With SevenNet-l3i5 (machine-learned potential), we obtain for intermetallic Re₃FePdNi₃ (P4mm, No. 99) a single-crystal elastic constant C44 of 64.21 GPa, a Hill-averaged Poisson ratio of 0.395, a polycrystalline longitudinal sound velocity of 5.192 km s⁻¹, an isotropic aggregate V_S of 2.160 km s⁻¹ and a θ_D^el of 307.8 K.
With PBEsol, we obtain for Mo2GaSi (P63/mmc) a volume per atom of 15.9 A^3/atom.
With HSE06, we obtain for cobalt manganese vanadium oxide (CoMn₂VO₆) (R3, No. 146) (remark: doubtful) a net magnetization of 0.00 Bohr magnetons per atom.
With r²SCAN, we obtain for lanthanum indium copper telluride (LaInCu₂Te₄) (P2/m, No. 10) (remark: doubtful: the gap is so narrow that the bands may be crossed or inverted) a computed minimum direct band gap of 0.109 eV.
Calculations on strontium lead titanium oxide (Sr₃PbTi₂O₉) (P-3m1, No. 164) (at the lattice parameters of Sr₃PbSn₂O₉) with r²SCAN yield an average nearest-neighbor distance ⟨d_NN⟩ of 2.165 Å and a mean distance between the titanium site and the 6 closest atoms of 2.005 Å.
Calculations on intermetallic NbMoAuAl₅ (Pmm2, No. 25) with HSE06 yield an average DOS within approximately ±0.2 eV of the Fermi level of 0.254 states/eV per atom, a G_VRH of 95.30 GPa, an E_Hill of 235.9 GPa, a Hill-averaged Poisson ratio of 0.238, a polycrystalline longitudinal sound velocity of 6.312 km s⁻¹ and an isotropic aggregate V_S of 3.701 km s⁻¹.
Calculations on intermetallic RuIn₃ (P4₂/mnm, No. 136) (biaxially strained by +1.5% in the (110) plane) with EV93 yield a computed minimum direct band gap of 0.591 eV.
Calculations on hafnium aluminum carbide (Hf₂Al₂C₃) (C2/m, No. 12) (at the lattice parameters of Hf₂V₂C₃) with vdW-DF3-opt1 yield an average DOS within approximately ±0.2 eV of the Fermi level of 0.272 states/eV per atom.
Calculations on RbICl₂ (P6₃/mmc, No. 194) with SOGGA11 (remark: without LO-TO splitting) yield a maximum zone-center phonon frequency (no LO-TO splitting) of 287 cm^-1.
Calculations on manganese sulfide (MnS₂) (P6₃mc, No. 186) (biaxially strained by -2.4% in the (0001) plane) with optPBE-vdW yield a net magnetization of 0.94 Bohr magnetons per atom.
With r²SCAN, we obtain for hafnium zirconium tin nitride (Hf₄ZrSnN₈) (Amm2, No. 38) ([010] axis strained by +2.4%, remaining dimensions unchanged) an average nearest-neighbor distance ⟨d_NN⟩ of 2.162 Å, a shortest bond length from Sn to its first coordination sphere of 2.155 Å and a longest center-to-vertex distance in the Sn coordination polyhedron of 2.419 Å.
Calculations on ruthenium phosphide (RuP) (Pnma, No. 62) (under 8 GPa pressure) with PBEsol yield a volume per atom of 12.7 A^3/atom.
Calculations on barium strontium tin oxide (BaSrSnO₄) (Cmcm, No. 63) with vdW-DF2 yield an electron effective mass of 0.38 m_0.
Calculations on niobium chromium aluminum carbide (NbCr₃Al₂C₂) (P3m1, No. 156) (biaxially strained by -1% in the (0001) plane) with r²SCAN yield a total energy per atom referenced to zero strain of 2.904 meV/atom and a mean biaxial stress (tension positive) of -3.978 GPa.
Calculations on W2Rh2CoAl5 (P-1) (P-1 order) with PBEsol yield an E_form of -0.46 eV atom⁻¹.
With HSE06, we obtain for Ga₂STe₂ (Imm2, No. 44) (+1.5% biaxial strain parallel to (100), zero out-of-plane strain) a computed minimum direct band gap of 2.364 eV, a total energy per atom referenced to zero strain of 2.260 meV/atom and a mean biaxial stress (tension positive) of 0.921 GPa.